Computed values

At the hybrid DFT (HSE06) level, CuBSeS [Pna21] shows a calculated smallest direct gap of 3.04 eV.